Relaxed structures from a DFT study of these cases:
- the reaction 2 C8H17S* → C16H34S* + S* at a full inhibitor layer of 1-octanethiol (bound by OctSH → C8H17S* + ½ H2; 5.6 per nm²) on bare TiN(100)
- the reaction C8H17S* → C8H16 + SH* at a full inhibitor layer of 1-octanethiol (bound by OctSH → C8H17S* + ½ H2; 5.6 per nm²) on bare TiN(100)

They can include metastable forms and reference structures, such as a clean host or a free molecule. Learned potentials proposed many of the starting structures, and made any amorphous part.

A slab (C72H154N80S10Ti80), relaxed in r2SCAN+rVV10 with the first 80 atoms held:
396
Lattice="13.3585 0 0 0 13.3585 0 0 0 35" pbc="T T F"
N 0 0 6
N 6.679 0 6
Ti 4.676 0.668 6
Ti 11.355 0.668 6
N 2.672 1.336 6
N 9.351 1.336 6
Ti 0.668 2.004 6
Ti 7.347 2.004 6
N 5.343 2.672 6
N 12.023 2.672 6
Ti 3.34 3.34 6
Ti 10.019 3.34 6
N 1.336 4.008 6
N 8.015 4.008 6
Ti 6.011 4.676 6
Ti 12.691 4.676 6
N 4.008 5.343 6
N 10.687 5.343 6
Ti 2.004 6.011 6
Ti 8.683 6.011 6
N 0 6.679 6
N 6.679 6.679 6
Ti 4.676 7.347 6
Ti 11.355 7.347 6
N 2.672 8.015 6
N 9.351 8.015 6
Ti 0.668 8.683 6
Ti 7.347 8.683 6
N 5.343 9.351 6
N 12.023 9.351 6
Ti 3.34 10.019 6
Ti 10.019 10.019 6
N 1.336 10.687 6
N 8.015 10.687 6
Ti 6.011 11.355 6
Ti 12.691 11.355 6
N 4.008 12.023 6
N 10.687 12.023 6
Ti 2.004 12.691 6
Ti 8.683 12.691 6
Ti 0 0 8.112
Ti 6.679 0 8.112
N 4.676 0.668 8.112
N 11.355 0.668 8.112
Ti 2.672 1.336 8.112
Ti 9.351 1.336 8.112
N 0.668 2.004 8.112
N 7.347 2.004 8.112
Ti 5.343 2.672 8.112
Ti 12.023 2.672 8.112
N 3.34 3.34 8.112
N 10.019 3.34 8.112
Ti 1.336 4.008 8.112
Ti 8.015 4.008 8.112
N 6.011 4.676 8.112
N 12.691 4.676 8.112
Ti 4.008 5.343 8.112
Ti 10.687 5.343 8.112
N 2.004 6.011 8.112
N 8.683 6.011 8.112
Ti 0 6.679 8.112
Ti 6.679 6.679 8.112
N 4.676 7.347 8.112
N 11.355 7.347 8.112
Ti 2.672 8.015 8.112
Ti 9.351 8.015 8.112
N 0.668 8.683 8.112
N 7.347 8.683 8.112
Ti 5.343 9.351 8.112
Ti 12.023 9.351 8.112
N 3.34 10.019 8.112
N 10.019 10.019 8.112
Ti 1.336 10.687 8.112
Ti 8.015 10.687 8.112
N 6.011 11.355 8.112
N 12.691 11.355 8.112
Ti 4.008 12.023 8.112
Ti 10.687 12.023 8.112
N 2.004 12.691 8.112
N 8.683 12.691 8.112
Ti 4.662 0.662 10.235
Ti 11.366 0.676 10.224
Ti 0.653 1.999 10.238
Ti 7.359 2.011 10.224
Ti 3.349 3.345 10.226
Ti 10.006 3.335 10.238
Ti 5.997 4.669 10.237
Ti 12.698 4.68 10.23
Ti 1.987 6.004 10.236
Ti 8.694 6.014 10.228
Ti 11.341 7.339 10.23
Ti 4.686 7.351 10.227
Ti 0.683 8.689 10.229
Ti 7.334 8.674 10.234
Ti 3.329 10.013 10.231
Ti 10.031 10.025 10.217
Ti 12.677 11.349 10.234
Ti 6.024 11.36 10.219
Ti 2.016 12.697 10.223
Ti 8.671 12.686 10.234
N 6.674 0.01 10.267
N 2.665 1.345 10.269
N 9.355 1.328 10.268
N 5.346 2.662 10.267
N 12.015 2.681 10.273
N 1.337 3.999 10.269
N 8.008 4.016 10.271
N 10.689 5.333 10.269
N 3.999 5.352 10.27
N 6.682 6.669 10.268
N 13.351 6.689 10.27
N 2.675 8.006 10.263
N 9.344 8.023 10.267
N 12.029 9.341 10.262
N 5.339 9.358 10.268
N 1.331 10.696 10.264
N 8.02 10.677 10.264
N 4.012 12.014 10.266
N 10.682 12.033 10.266
N 0.004 13.35 10.267
N 10.084 10.054 12.231
N 6.077 11.385 12.243
N 4.609 0.632 12.293
N 11.415 0.697 12.256
N 0.601 1.969 12.295
N 7.405 2.031 12.258
N 9.951 3.305 12.297
N 3.395 3.368 12.261
N 5.939 4.638 12.286
N 12.743 4.702 12.269
N 1.933 5.976 12.288
N 8.739 6.039 12.275
N 11.289 7.314 12.272
N 4.734 7.373 12.27
N 7.282 8.646 12.295
N 0.731 8.715 12.276
N 3.279 9.986 12.292
N 12.626 11.321 12.296
N 2.067 12.721 12.253
N 8.619 12.656 12.295
Ti 6.673 0.026 12.372
Ti 9.365 1.313 12.378
Ti 2.661 1.362 12.374
Ti 5.355 2.648 12.375
Ti 12.009 2.7 12.384
Ti 1.344 3.985 12.38
Ti 8 4.032 12.376
Ti 10.696 5.317 12.393
Ti 3.988 5.371 12.369
Ti 6.69 6.657 12.383
Ti 13.344 6.714 12.369
Ti 2.682 8.002 12.371
Ti 9.342 8.038 12.369
Ti 12.04 9.334 12.366
Ti 5.34 9.37 12.37
Ti 1.331 10.707 12.363
Ti 8.03 10.669 12.369
Ti 4.025 12.002 12.369
Ti 10.68 12.049 12.373
Ti 0.016 13.333 12.373
S 10.256 0.143 14.517
S 6.236 1.47 14.513
S 2.214 2.82 14.522
S 11.539 4.177 14.549
S 7.498 5.478 14.533
S 3.477 6.866 14.529
S 8.982 9.511 14.463
S 4.962 10.833 14.493
S 0.921 12.14 14.507
S 12.541 8.035 14.558
H 0.316 8.659 14.935
H 0.244 1.564 15.15
H 5.478 4.271 15.109
H 1.408 5.726 15.057
H 4.278 0.205 15.159
H 9.553 2.949 15.189
H 7.1 8.191 15.196
H 3.043 9.561 15.205
H 12.339 10.848 15.16
H 8.312 12.22 15.165
C 2.111 6.353 15.618
C 4.972 0.874 15.681
C 0.938 2.227 15.68
C 10.248 3.618 15.711
C 6.172 4.92 15.655
C 7.815 8.863 15.683
C 3.748 10.235 15.702
C 13.03 11.523 15.676
C 9.001 12.893 15.687
H 5.613 5.814 15.944
H 1.574 7.261 15.901
H 8.423 0.403 16.009
H 4.401 1.749 15.998
H 0.369 3.103 15.997
H 9.686 4.509 16.001
H 3.183 11.104 16.048
H 12.448 12.387 16.005
H 7.251 9.71 16.08
H 9.1 7.278 16.346
H 2.062 0.606 16.53
H 4.957 8.64 16.476
H 0.923 9.977 16.509
H 10.181 11.303 16.519
H 6.11 12.621 16.53
H 11.371 2.025 16.618
H 7.188 3.265 16.577
H 3.024 4.671 16.593
C 8.589 8.146 16.777
C 5.615 0.177 16.871
C 1.563 1.519 16.872
C 10.846 2.933 16.933
C 6.727 4.21 16.882
C 2.587 5.636 16.869
C 4.452 9.536 16.854
C 0.338 10.836 16.857
C 9.654 12.196 16.872
H 9.374 8.812 17.155
H 5.235 10.197 17.247
H 6.399 0.825 17.281
H 2.342 2.161 17.302
H 7.522 4.822 17.322
H 3.385 6.221 17.343
H 1.061 11.527 17.307
H 10.413 12.862 17.302
H 11.596 3.596 17.382
H 0.634 4.878 17.39
H 13.127 0.523 17.539
H 9.045 1.91 17.544
H 4.843 3.355 17.509
H 11.994 9.671 17.477
H 7.902 11.131 17.545
H 6.911 7.042 17.556
H 2.727 8.486 17.605
H 3.831 12.55 17.582
C 5.654 3.957 17.939
C 1.449 5.439 17.866
C 7.695 7.715 17.927
C 12.704 10.384 17.919
C 0.543 1.182 17.954
C 9.793 2.584 17.983
C 3.507 9.159 17.983
C 8.655 11.815 17.958
C 4.614 13.21 17.975
H 1.023 6.418 18.126
H 5.197 4.914 18.225
H 12.112 11.246 18.246
H 4.104 0.772 18.283
H 0.024 2.098 18.262
H 9.248 3.492 18.268
H 7.172 8.592 18.327
H 2.985 10.056 18.338
H 8.106 12.709 18.274
H 8.934 6.116 18.67
H 4.71 7.572 18.807
H 0.577 8.858 18.808
H 6.619 2.296 18.917
H 2.293 3.739 18.881
H 9.848 10.266 18.864
H 5.75 11.628 18.899
H 1.683 12.963 18.882
H 10.932 1.034 18.955
C 8.465 7.035 19.048
C 1.892 4.728 19.137
C 4.228 8.498 19.15
C 0.033 9.757 19.124
C 1.165 0.524 19.179
C 10.381 1.941 19.234
C 6.19 3.268 19.187
C 9.312 11.171 19.172
C 5.259 12.563 19.194
H 9.293 7.685 19.363
H 5.044 9.151 19.486
H 0.795 10.452 19.502
H 1.944 1.185 19.584
H 7.023 3.856 19.594
H 2.727 5.279 19.59
H 10.078 11.853 19.567
H 6.061 13.216 19.564
H 11.125 2.621 19.672
H 13.299 4.023 19.712
H 8.594 0.912 19.859
H 4.293 2.503 19.867
H 6.735 6.108 19.931
H 11.685 8.691 19.894
H 7.555 10.156 19.893
H 12.742 12.895 19.873
H 2.478 7.566 19.983
H 3.47 11.641 19.955
C 0.78 4.567 20.165
C 0.156 0.208 20.274
C 9.339 1.594 20.291
C 5.138 3.076 20.272
C 7.594 6.713 20.252
C 3.312 8.194 20.324
C 12.438 9.405 20.256
C 8.33 10.829 20.283
C 4.277 12.288 20.324
H 0.386 5.556 20.435
H 11.882 10.304 20.55
H 12.992 1.129 20.562
H 8.788 2.499 20.573
H 4.726 4.054 20.556
H 7.169 7.646 20.646
H 7.804 11.74 20.592
H 3.794 13.227 20.619
H 2.856 9.128 20.678
H 8.72 5.03 20.981
H 4.44 6.55 21.136
H 6.084 1.398 21.237
H 1.645 2.861 21.151
H 0.309 7.907 21.195
H 9.467 9.248 21.201
H 1.293 12.007 21.23
H 10.491 0.055 21.263
H 5.376 10.689 21.258
C 1.233 3.841 21.424
C 8.336 5.986 21.363
C 9.934 0.959 21.541
C 5.672 2.376 21.515
C 4.019 7.504 21.482
C 13.139 8.826 21.477
C 8.984 10.187 21.499
C 4.915 11.642 21.546
C 0.777 12.933 21.511
H 9.221 6.569 21.652
H 4.878 8.11 21.8
H 0.558 9.525 21.814
H 1.557 0.24 21.906
H 6.516 2.95 21.919
H 2.064 4.394 21.883
H 9.793 10.837 21.86
H 5.739 12.275 21.902
H 10.675 1.643 21.977
H 12.673 3.067 21.999
H 3.792 1.596 22.209
H 12.355 11.96 22.211
H 8.157 13.281 22.166
H 6.569 5.194 22.291
H 2.236 6.677 22.339
H 11.414 7.839 22.289
H 7.186 9.298 22.267
H 3.105 10.786 22.319
C 0.127 3.649 22.452
C 8.898 0.605 22.601
C 4.625 2.19 22.605
C 7.476 5.732 22.593
C 12.192 8.532 22.633
C 8.012 9.917 22.639
C 13.123 12.636 22.609
H 13.051 4.623 22.707
C 3.107 7.253 22.674
C 3.934 11.404 22.685
H 12.598 0.202 22.875
H 8.344 1.507 22.882
H 4.197 3.165 22.866
H 11.671 9.454 22.913
H 7.133 6.691 22.997
H 2.711 8.211 23.033
H 7.557 10.863 22.955
H 3.486 12.36 22.98
H 8.527 3.97 23.294
H 1.049 1.977 23.479
H 4.185 5.552 23.476
H 9.108 8.279 23.547
H 5.614 0.546 23.618
H 0.043 7.014 23.604
H 4.997 9.769 23.635
H 0.902 11.088 23.619
H 10.048 12.412 23.591
C 0.618 2.954 23.715
C 8.209 4.947 23.671
C 3.802 6.52 23.812
C 8.66 9.234 23.835
C 9.51 13.33 23.843
C 5.187 1.525 23.854
C 12.893 7.95 23.852
C 4.566 10.738 23.899
C 0.388 12.024 23.855
H 9.108 5.478 23.998
H 1.397 3.545 24.205
H 4.654 7.095 24.186
H 0.291 8.64 24.235
H 10.225 0.65 24.316
H 5.984 2.132 24.293
H 9.455 9.855 24.258
H 5.371 11.353 24.311
H 1.126 12.699 24.296
H 13.171 2.798 24.435
H 7.582 4.778 24.549
H 4.419 1.379 24.617
H 7.934 9.038 24.627
H 12.994 11.808 24.617
H 8.748 13.078 24.584
H 3.125 6.341 24.65
H 12.189 7.745 24.66
H 3.834 10.573 24.692

A molecule (C8H16), relaxed in r2SCAN+rVV10:
24
C8H16
C 0.939 -2.292 2.959
C 0.057 -1.629 1.91
C 0.753 -0.479 1.193
C -0.117 0.192 0.139
C 0.583 1.344 -0.568
C -0.29 2.033 -1.624
C -0.628 1.14 -2.772
C -1.856 0.812 -3.157
H 0.422 -3.111 3.462
H 1.246 -1.573 3.723
H 1.846 -2.698 2.507
H -0.261 -2.372 1.171
H -0.86 -1.256 2.38
H 1.672 -0.85 0.723
H 1.073 0.266 1.932
H -1.037 0.564 0.609
H -0.436 -0.551 -0.599
H 1.5 0.976 -1.044
H 0.899 2.087 0.171
H -1.211 2.401 -1.16
H 0.248 2.91 -2.002
H 0.222 0.731 -3.317
H -2.729 1.194 -2.637
H -2.032 0.157 -4
